actinium rhodium boride (AcRh$_{3}$B) (space group Pm$\bar{3}$m, No. 221) by r2SCAN+rVV10 -> formation energy from the elements -0.65 eV/atom
calcium pyrovanadate (Ca$_{2}$V$_{2}$O$_{7}$) (space group C2/m, No. 12) by r²SCAN -> volume 14.7 A^3/atom
thulium aluminum silicide (Tm$_{2}$AlSi$_{2}$) (space group Immm, No. 71), (112) surface plane by r²SCAN -> WF 3.77 eV
SiO2: α-quartz with 2 F and 2 H added, and 1 O removed, in charge state +2, structure 14a007 by PBEsol -> energy relative to the initial configuration -1.15 eV
C: diamond with 1 Si added and 2 C removed, structure ed5408 by PBEsol -> energy relative to the initial configuration -4.94 eV
NbSe$_{2}$Br$_{2}$ (space group P$\bar{1}$, No. 2), (001) surface plane by r2SCAN+rVV10 -> ionization potential (semilocal DFT) 5.23 eV, semi-local DFT electron affinity (EA) 4.12 eV
Li-Ni-Ga compound LiNi$_{2}$Ga (space group Fm$\bar{3}$m, No. 225), (110) surface plane, non-spin-polarized by r²SCAN -> WF 4.12 eV
Sr4ZrTe2O12 (space group P-1) by r²SCAN -> volume 13.8 A^3/atom
Cd(pyz)2(SnF$_{6}$) by r2SCAN-D4 -> binding energy E$_{b}$ of adsorbed CO$_{2}$ 50.5 kJ/mol, binding energy E$_{b}$ of adsorbed C$_{2}$H$_{2}$ 48.9 kJ/mol
Heusler Fe$_{2}$VAl, (110) surface plane by r²SCAN (remark: on (110), with the saddle 0.20 eV below the gas) -> E$_{a}$(H$_{2}$(g) dissociative adsorption, r2SCAN) 0.00 eV
thorium cobalt silicide (ThCoSi$_{3}$) (space group I4mm, No. 107) by r²SCAN -> formation energy from the elements -0.64 eV/atom
LiScO2 (space group I41/amd) by r²SCAN -> stabilisation energy of the self-trapped hole relative to the delocalised hole 0.44 eV, position of the hole polaron level relative to the valence band edge 1.49 eV
Fe8Co15B6 (space group Fm-3m) by r²SCAN -> volume 9.9 A^3/atom
Zr-Al compound Zr$_{5}$Al$_{4}$ (space group P6$_{3}$/mcm, No. 193) by r²SCAN -> density 5.24 g cm⁻³, energy above the lowest-energy combination of other phases 64 meV atom⁻¹, cohesive energy 5.21 eV/atom, total DOS at the Fermi energy 0.68 per eV per atom
Cs-Pt-Pb compound Cs$_{2}$Pt$_{3}$Pb$_{5}$ (space group R$\bar{3}$m, No. 166), (0001) surface plane by PBE -> WF 1.43 eV
Ir5In2Ga4 (space group I4/mmm) by r²SCAN -> density 14.38 g cm⁻³, cohesive energy 5.05 eV/atom, total DOS at the Fermi energy 0.22 per eV per atom